First-principles data

[r²SCAN with semicore states] a-InGaZnO4 cooled at a rate of 270 × 10¹² K/s, O atom (bonded to 2 In and 1 Zn at 1.93 to 2.05 Å), defect-free, quenched sample 8 (remark: such values missed their lab check; a learned potential made the glass): quadrupole coupling C_Q of ¹⁷O = 4.33 MHz
[HSE06 hybrid DFT] wurtzite BeO in No. 186, O-site C (CO) (remark: the host's gap may be too narrow): transition level above valence band (-1/-2) = 4.96 eV, transition level below conduction band (-1/-2) = 4.61 eV
[r²SCAN+rVV10] lone Ru atom adsorbed on Ir(111) with both in-plane lattice constants expanded by 1.5% (remark: functionals disagree on its spin): distance to the nearest Ir atom (at its lowest site) = 2.45 Å, height above the clean surface's outermost atom (at its lowest site) = 1.79 Å, Bader charge (at its lowest site) = 0.32 e, magnitude of its Hirshfeld spin moment (at its lowest site) = 2.16 μB, energy in the hcp hollow less that in the fcc hollow = -0.114 eV
[harmonic transition-state theory on rev-vdW-DF2] SiH(CH3)2* → SiHCH3* + CH3* on Ni(111) (remark: this method missed its lab check on barriers): log10 of the forward rate constant in s⁻¹ (200 °C) = 6.1, log10 of the forward rate constant in s⁻¹ (300 °C) = 7.2, log10 of the forward rate constant in s⁻¹ (400 °C) = 7.9, log10 of the backward rate constant in s⁻¹ (300 °C, per site at unit coverages) = 6.9
[DFT-LDA] B-doped zinc-blende GaN (16.7% of cations replaced), stress-free, one quasi-random Ga40B8N48 cell (remark: not checked against measurements): lattice constant a = 4.311 Å
[LC-ωPBE-D3(BJ)/SMD//B3LYP-D4] breaking of the germanium-germanium bond in GeH(GeH3)F-GeH3 (a molecular model of germanium) by liquid water, 3 further explicit waters, in pure water, associative path (remark: this method missed its lab check; no saddle was found, so a constrained structure stands in for it; in ωB97M-V/SMD it lies below a neighboring minimum, so is no barrier from that side): Gibbs energy of the first transition state relative to the separated reactants (Ge-O forms, 25 °C) = 18.2 kJ/mol
[HSE06 hybrid DFT] silicon dangling bond (three carbon neighbors) with added fluorine near the interface between SiO2 and the (11-20) face of 4H-SiC, 0.8 Å into the 4H-SiC from interface 2 (remark: one site in one model): net spin moment (charge state 0) = 0.00 μB, length of the F atom's shortest bond, to Si (charge state 0) = 1.596 Å, intrinsic atomic orbital (IAO) charge of the F atom (charge state 0) = -0.52 e
[PBE0-D3(BJ)] gas-phase reaction Rh(allyl)3 + NH3 → Rh(allyl)2(NH2) + propene: magnitude of the transition state's imaginary frequency = 1374 cm-1, N-H distance in the transition state (breaking bond) = 1.373 Å, Rh-C distance in the transition state (breaking bond) = 2.430 Å, C-H distance in the transition state (forming bond) = 1.350 Å, Rh-N distance in the transition state (forming bond) = 2.101 Å
[r²SCAN+rVV10] borosilicate glass (BSG) with 4 B atoms per 15 Si atoms (Si30B8O72 cell), reaction B-O + HF → B-F + H-O of one molecule with one B-O bond, at one 1.38 Å bond picked for a low product, with the attacked B bonded to 3 O, and the leaving O to 2 B at an angle of 130° to the bond, with the molecule beside it, before it reacts (remark: the glass is a bond-switching model): distance from the attacked B to the leaving O = 1.38 Å, distance from the attacked B to the molecule's F = 2.54 Å, distance from the molecule's F to the transferred H = 0.96 Å, distance from the leaving O to the transferred H = 3.77 Å
[PBEsol on r²SCAN+rVV10 geometries] MFM capacitor at V = 0 (film: Pca21 Hf0.5Zr0.5O2 (001), both electrodes: Re (0001)), 8 cation planes thick, ordered alloy, hcp Re strained to fit the film, abrupt single-domain model, polarization counted from cubic fluorite (remark: not checked against measurements; the electrode is strained by up to 5.5%): out-of-plane electric field in the film (negative if it opposes the polarization) = 3.1 MV/cm
[HISS] F_O in amorphous In-Ga oxide (In:Ga = 1:2), at an O site originally bonded to Ga at 1.87 Å, Ga at 1.88 Å, Ga at 2.04 Å, Fermi level at the conduction band minimum, against ½F2 and ½O2 (remark: a learned potential made the glass; not checked against measurements; one site in one model): formation energy (charge +1) = 0.19 eV, formation energy (charge -1) = 0.94 eV
[a collision-limit estimate on ωB97M(2)//PBE0-D3(BJ)] the gas-phase reaction P(NMe2)3 → P(NMe2)2 + NMe2 (remark: not checked against measurements): log10 of an upper bound on the high-pressure rate constant in s⁻¹ (200 °C) = -11.9, log10 of an upper bound on the high-pressure rate constant in s⁻¹ (300 °C) = -6.2, log10 of an upper bound on the high-pressure rate constant in s⁻¹ (400 °C) = -2.3